HSE06 hybrid DFT predicts that Tl3TaO4 (space group P21) has a theoretical E_gap of 3.81 eV.